Simulation summary

Calculations on ordered BaSe0.25S0.5Te0.25 [No. 47] with PBEsol yield a formation enthalpy of -2.00 eV/atom.
Calculations on Sn2Te3 [P-3m1] with MACE-MPA-0 (machine-learned potential) (remark: doubtful: it includes the strain energy of another functional's geometry) yield a formation enthalpy of -0.21 eV/atom.
Calculations on TaNb3CN3 [No. 156] with r²SCAN (remark: doubtful: it includes the strain energy of another functional's geometry) yield a formation enthalpy of -0.71 eV/atom.
Calculations on SrMgHgN2 [No. 107] with LDA yield a formation enthalpy of -0.42 eV/atom.
With r2SCAN+rVV10, we obtain for GeSn2S2Se4 [No. 156] a formation enthalpy of -0.39 eV/atom.
Calculations on xenotime yttrium orthophosphate with PBEsol yield a formation enthalpy of -3.16 eV/atom.
With SevenNet-0 (machine-learned potential), we obtain for Lu2B2O4SeS [No. 8] a formation enthalpy of -2.53 eV/atom.
With r²SCAN, we obtain for Fe4TiSi3 [No. 123] a formation enthalpy of -0.42 eV/atom.